Computed values

Cs₂Pd₂PtSe₄ (Fmmm, No. 69), biaxially strained by +1.5% in the (010) plane by r2SCAN meta-GGA → unit cell dimension a 6.617 Å, b 11.25 Å, c-axis lattice parameter 14.62 Å, calculated density 6.038 g/cc, mean nearest-neighbour distance 2.766 Å, minimum first-shell distance around Cs 3.799 Å
AgCu₅ (P4/mmm, No. 123), under an applied pressure of 10 GPa by r2SCAN meta-GGA → unit cell dimension a 2.623 Å, c-axis lattice parameter 10.25 Å, calculated density 10.03 g/cc, mean nearest-neighbour distance 2.477 Å, minimum first-shell distance around Cu 2.447 Å, d_max from Cu to its first coordination shell 2.673 Å